Calculated properties

## W-doped Σ5 (001) twist grain boundary of fcc Ir, dopant on Ir site, 2.71 dopant atoms/nm²
PBEsol + Landauer transport results
remark: the same calculation in r2SCAN missed its lab check on pure metals' clean boundaries; may not be converged
solute contribution to the specific grain boundary resistance: 0.123 fΩ m²
areal resistance: 0.723 fΩ m²
average probability of electron reflection: 59.6 %
Landauer–Büttiker conductance per unit area: 0.8239 ×10¹⁵ S/m²

## Mo substituting for Al at the Σ5 (310)[001] symmetric tilt grain boundary in θ-CuAl2, solute coverage 1.1 atoms/nm²
r2SCAN + Landauer transport results
remark: this method missed its lab check on pure metals' clean boundaries; may include another fault beside the boundary; may not be converged
solute contribution to the specific grain boundary resistance: 0.289 fΩ m²
areal resistance: 0.791 fΩ m²
average probability of electron reflection: 42.3 %
Landauer–Büttiker conductance per unit area: 0.5344 ×10¹⁵ S/m²

## Sc in bcc Mo (at the Σ13 (510)[001] STGB), dopant on Mo site, 3.95 dopant atoms/nm²
LAK + Landauer transport results
remark: the same calculation in r2SCAN missed its lab check on pure metals' clean boundaries; may not be converged
solute contribution to the specific grain boundary resistance: 0.35 fΩ m²
areal resistance: 0.975 fΩ m²
average probability of electron reflection: 53.8 %
Landauer–Büttiker conductance per unit area: 0.5519 ×10¹⁵ S/m²

## Co substituting for Ni at the (011) twin boundary in MnP-type NiSi, 1.51 solute atoms per nm²
r2SCAN + Landauer transport results
remark: this method missed its lab check on pure metals' clean boundaries; the solute hardly binds there; the solute's site lies off the boundary plane; may not be converged
solute contribution to the specific grain boundary resistance: 0.4 fΩ m²
areal resistance: 2.24 fΩ m²
average probability of electron reflection: 55.8 %
Landauer–Büttiker conductance per unit area: 0.2488 ×10¹⁵ S/m²

## NiAl (CsCl-type) Σ9[1-10](221) STGB with Mg on Ni sites, solute coverage 4.06 atoms/nm²
LAK + Landauer transport results
remark: the same calculation in r2SCAN missed its lab check on pure metals' clean boundaries; a lower structure may exist; may not be converged
solute contribution to the specific grain boundary resistance: -0.060 fΩ m²
areal resistance: 1.12 fΩ m²
average probability of electron reflection: 54.3 %
Landauer–Büttiker conductance per unit area: 0.4837 ×10¹⁵ S/m²